Computed values

HSE06 ΔSCF on r2SCAN geometries run on low-density a-InGaZnO₄ model with ρ = 5.24 g·cm⁻³, O atom (neighbours Ga at 1.88 Å (which has 4 O), Zn at 2.01 Å (4 O), Zn at 2.02 Å (4 O), Zn at 2.14 Å (4 O)), quenched, defect-free, sample ID 8 (remark: not checked against measurements; a learned potential made the glass) finished: ΔBE(O 1s) relative to the O mean in the defect-free film = 0.27 eV
HSE06 ΔSCF run on m-phase HfO₂(001) on an amorphous SiO₂ layer, O atom (bonded to 4 Hf at 2.09 to 2.44 Å; 2.7 Å from the defect's centre; 2.5 Å into the monoclinic HfO2 from the interface) at an O vacancy (charge -2; 1.8 Å into the monoclinic HfO2 from the interface) in a stack (remark: atoms' shifts narrowly missed their lab check; one small model of the interface) finished: O 1s binding energy shift with respect to the average peak position within the monoclinic HfO₂ without the defect = -0.63 eV